Relaxed structures from a DFT study of the etch step *Ga + *NH2 + HBr(g) → *Ga-Br + NH3(g) (HBr turning NH2 into NH3; once the site has reacted with 2 HBr) on bare GaN(10-10)

They can include metastable forms, forms that only their symmetry keeps from distorting, and reference structures, such as a clean host or a free molecule. Many lattices were held, and may come from another functional. Learned potentials proposed many of the starting structures, and made any amorphous part.

A slab (3 Br, 48 Ga and 47 N atoms), relaxed in r2SCAN+rVV10 with the first 48 atoms held:
98
Lattice="10.8451 0 0 -4.9375 9.0948 0 0 0 25" pbc="T T F"
N 8.517 0.959 6
N 0.464 2.475 6
N 3.256 3.991 6
N 6.048 5.507 6
N -2.005 7.022 6
N 0.787 8.538 6
Ga 1.319 0.9 6.248
Ga 4.111 2.416 6.248
Ga 6.903 3.932 6.249
Ga -1.15 5.448 6.248
Ga 1.642 6.963 6.248
Ga 4.434 8.479 6.248
Ga 6.825 0.746 6.797
Ga -1.228 2.262 6.797
Ga 1.564 3.777 6.797
Ga 4.356 5.293 6.797
Ga -3.697 6.809 6.797
Ga -0.904 8.325 6.797
N 3.105 0.939 6.881
N 5.897 2.455 6.882
N -2.155 3.97 6.882
N 0.637 5.486 6.881
N 3.429 7.002 6.881
N -4.624 8.518 6.881
N 7.118 0.207 8.729
N -0.935 1.723 8.729
N 1.857 3.238 8.729
N 4.649 4.754 8.729
N -3.404 6.27 8.729
N -0.612 7.786 8.729
Ga -0.011 0.02 8.779
Ga 2.781 1.536 8.779
Ga 5.574 3.052 8.779
Ga -2.48 4.567 8.779
Ga 0.313 6.083 8.779
Ga 3.105 7.599 8.779
N 1.699 0.199 9.649
Ga 8.215 1.515 9.622
N 4.491 1.715 9.649
Ga 0.163 3.03 9.622
N 7.283 3.232 9.65
Ga 2.955 4.546 9.622
N -0.77 4.747 9.649
Ga 5.747 6.062 9.622
N 2.023 6.262 9.649
Ga -2.306 7.577 9.622
N 4.815 7.778 9.649
Ga 0.486 9.093 9.622
Ga 1.397 0.772 11.502
N 8.521 0.943 11.482
Ga 4.198 2.271 11.512
N 0.472 2.479 11.476
Ga 6.946 3.802 11.488
N 3.274 3.981 11.477
Ga -1.078 5.318 11.487
N 6.047 5.533 11.505
Ga 1.731 6.846 11.488
N -2.014 7.027 11.486
Ga 4.516 8.321 11.507
N 0.758 8.545 11.499
Ga -1.242 2.292 12.327
N 8.668 3.979 12.335
N 0.638 5.505 12.32
Ga 6.801 0.779 12.363
N 3.067 0.962 12.447
N 5.886 2.488 12.409
Ga 1.573 3.819 12.358
Ga 4.333 5.308 12.416
Ga -3.681 6.839 12.432
N 3.421 7.024 12.391
Ga -0.954 8.33 12.428
N -4.614 8.562 12.442
N 7.14 0.159 14.242
N 1.843 3.287 14.238
Ga 8.304 4.442 14.197
Ga 0.477 6.056 14.185
Ga 2.892 1.682 14.267
N -0.932 1.755 14.251
N 4.645 4.733 14.285
N -3.368 6.217 14.29
Ga 3.114 7.526 14.326
N -0.596 7.708 14.266
Ga 5.753 9.077 14.259
Ga 5.59 3.045 14.364
Ga 5.35 0.072 14.897
Ga 8.115 1.63 14.898
Ga 0.071 3.26 14.91
Ga 5.692 6.178 14.936
N -0.838 4.873 14.997
N 4.539 1.677 15.096
N 2.031 6.268 15.131
N 4.803 7.761 15.137
N 7.288 3.213 15.158
Ga 2.923 4.648 15.271
Ga -1.85 6.749 15.391
Br 1.618 0.357 15.898
Br 3.124 3.844 17.436
Br -1.896 6.816 17.672

A slab (3 Br, 48 Ga and 47 N atoms), relaxed in r2SCAN+rVV10 with the first 48 atoms held:
98
Lattice="10.8451 0 0 -4.9375 9.0948 0 0 0 25" pbc="T T F"
N 8.517 0.959 6
N 0.464 2.475 6
N 3.256 3.991 6
N 6.048 5.507 6
N -2.005 7.022 6
N 0.787 8.538 6
Ga 1.319 0.9 6.248
Ga 4.111 2.416 6.248
Ga 6.903 3.932 6.249
Ga -1.15 5.448 6.248
Ga 1.642 6.963 6.248
Ga 4.434 8.479 6.248
Ga 6.825 0.746 6.797
Ga -1.228 2.262 6.797
Ga 1.564 3.777 6.797
Ga 4.356 5.293 6.797
Ga -3.697 6.809 6.797
Ga -0.904 8.325 6.797
N 3.105 0.939 6.881
N 5.897 2.455 6.882
N -2.155 3.97 6.882
N 0.637 5.486 6.881
N 3.429 7.002 6.881
N -4.624 8.518 6.881
N 7.118 0.207 8.729
N -0.935 1.723 8.729
N 1.857 3.238 8.729
N 4.649 4.754 8.729
N -3.404 6.27 8.729
N -0.612 7.786 8.729
Ga -0.011 0.02 8.779
Ga 2.781 1.536 8.779
Ga 5.574 3.052 8.779
Ga -2.48 4.567 8.779
Ga 0.313 6.083 8.779
Ga 3.105 7.599 8.779
N 1.699 0.199 9.649
Ga 8.215 1.515 9.622
N 4.491 1.715 9.649
Ga 0.163 3.03 9.622
N 7.283 3.232 9.65
Ga 2.955 4.546 9.622
N -0.77 4.747 9.649
Ga 5.747 6.062 9.622
N 2.023 6.262 9.649
Ga -2.306 7.577 9.622
N 4.815 7.778 9.649
Ga 0.486 9.093 9.622
Ga 1.388 0.762 11.501
N 8.512 0.951 11.504
Ga 4.196 2.274 11.508
N 0.457 2.461 11.472
Ga 6.953 3.789 11.493
N 3.262 3.981 11.489
Ga -1.084 5.316 11.486
N 6.06 5.533 11.509
Ga 1.73 6.844 11.481
N -2.015 7.029 11.477
Ga 4.506 8.333 11.51
N 0.78 8.547 11.474
N 8.667 3.982 12.338
N 0.649 5.483 12.298
Ga 6.793 0.758 12.408
N 3.064 0.967 12.43
Ga -1.237 2.293 12.378
N 5.883 2.475 12.411
Ga 1.539 3.777 12.362
Ga 4.341 5.326 12.371
Ga -3.672 6.853 12.44
N 3.412 7.032 12.409
Ga -0.931 8.348 12.384
N -4.627 8.562 12.452
Ga 0.467 6.053 14.135
N -0.534 7.737 14.137
Ga 8.311 4.445 14.199
Ga 10.666 0.016 14.268
N 7.088 0.163 14.321
Ga 2.891 1.643 14.26
N -0.925 1.793 14.285
N 1.786 3.232 14.268
N 4.687 4.72 14.263
N -3.359 6.226 14.317
Ga 5.604 2.995 14.352
Ga 3.093 7.557 14.353
Ga 8.126 1.624 14.939
Ga 2.901 4.645 14.906
Ga 5.695 6.206 14.91
N -0.872 4.96 14.988
Ga 5.287 0.035 15.102
N 2.041 6.217 15.119
N 4.787 7.768 15.144
N 4.501 1.714 15.156
N 7.286 3.215 15.159
Ga 0.037 3.27 15.256
Ga -1.745 6.795 15.296
Br 1.693 0.137 15.819
Br -0.496 7.741 17.245
Br 0.242 2.877 17.526

A slab (3 Br, 48 Ga and 47 N atoms), relaxed in r2SCAN+rVV10 with the first 48 atoms held:
98
Lattice="10.8451 0 0 -4.9375 9.0948 0 0 0 25" pbc="T T F"
N 8.517 0.959 6
N 0.464 2.475 6
N 3.256 3.991 6
N 6.048 5.507 6
N -2.005 7.022 6
N 0.787 8.538 6
Ga 1.319 0.9 6.248
Ga 4.111 2.416 6.248
Ga 6.903 3.932 6.249
Ga -1.15 5.448 6.248
Ga 1.642 6.963 6.248
Ga 4.434 8.479 6.248
Ga 6.825 0.746 6.797
Ga -1.228 2.262 6.797
Ga 1.564 3.777 6.797
Ga 4.356 5.293 6.797
Ga -3.697 6.809 6.797
Ga -0.904 8.325 6.797
N 3.105 0.939 6.881
N 5.897 2.455 6.882
N -2.155 3.97 6.882
N 0.637 5.486 6.881
N 3.429 7.002 6.881
N -4.624 8.518 6.881
N 7.118 0.207 8.729
N -0.935 1.723 8.729
N 1.857 3.238 8.729
N 4.649 4.754 8.729
N -3.404 6.27 8.729
N -0.612 7.786 8.729
Ga -0.011 0.02 8.779
Ga 2.781 1.536 8.779
Ga 5.574 3.052 8.779
Ga -2.48 4.567 8.779
Ga 0.313 6.083 8.779
Ga 3.105 7.599 8.779
N 1.699 0.199 9.649
Ga 8.215 1.515 9.622
N 4.491 1.715 9.649
Ga 0.163 3.03 9.622
N 7.283 3.232 9.65
Ga 2.955 4.546 9.622
N -0.77 4.747 9.649
Ga 5.747 6.062 9.622
N 2.023 6.262 9.649
Ga -2.306 7.577 9.622
N 4.815 7.778 9.649
Ga 0.486 9.093 9.622
Ga 1.396 0.767 11.503
N 8.527 0.946 11.481
Ga 4.197 2.276 11.507
N 0.48 2.484 11.492
Ga 6.95 3.801 11.489
N 3.265 3.98 11.465
Ga -1.081 5.319 11.493
N 6.066 5.536 11.483
Ga 1.726 6.844 11.488
N -2.027 7.024 11.504
Ga 4.518 8.323 11.505
N 0.752 8.539 11.496
Ga -1.243 2.297 12.331
N 8.666 3.985 12.347
N 0.636 5.506 12.338
Ga 6.804 0.767 12.353
N 3.068 0.965 12.45
N 5.89 2.47 12.393
Ga 1.582 3.827 12.371
Ga 4.349 5.329 12.358
N 3.412 7.032 12.383
Ga -0.956 8.326 12.426
N -4.611 8.555 12.434
Ga -3.699 6.823 12.478
N 4.676 4.73 14.141
N 7.128 0.155 14.237
N -0.917 1.744 14.245
Ga 8.298 4.456 14.218
Ga 0.459 6.057 14.207
Ga 5.739 9.045 14.244
Ga 2.903 1.665 14.267
Ga 5.597 3.047 14.327
N 1.876 3.292 14.308
Ga 3.122 7.532 14.328
N -0.599 7.721 14.276
N 7.43 6.212 14.352
Ga 5.343 0.096 14.905
Ga 8.125 1.618 14.887
Ga 0.065 3.258 14.899
N -0.837 4.866 15.011
N 4.534 1.708 15.131
N 7.289 3.194 15.139
Ga 3.023 4.706 15.137
Ga 5.64 6.1 15.143
N 2.032 6.256 15.14
N 4.796 7.76 15.137
Ga -1.892 6.8 15.39
Br 1.62 0.346 15.903
Br 4.585 4.936 17.185
Br -1.795 6.853 17.676
